Calculated properties

A niobium–barium defect pair (Nb(Hf)–Ba(Hf)) in monoclinic HfO2 (charge 0, spin 1/2, about C1 symmetry, nucleus: Nb with 7 O at 1.82 to 2.28 Å, part of the defect, 4.68 Å from the atom with the most spin) was studied in HSE06 (remark: this charge is never the stable one), where its net spin on the atom (in its Voronoi cell) equals 0.000 electrons.
Within PBEsol on HSE06 geometries, a pair made of a vanadium substitutional on silicon and a fluorine substitutional on carbon in 4H-SiC (4H polytype, charge -1, spin 3/2, on the hexagonal site of Si and the quasi-cubic site of C, about Cs symmetry, nucleus: F with 1 Si at 1.62 Å and 1 V at 1.97 Å, part of the defect, 1.97 Å from the atom with the most spin) is found to have a net spin on the atom (in its Voronoi cell) of 0.077 electrons.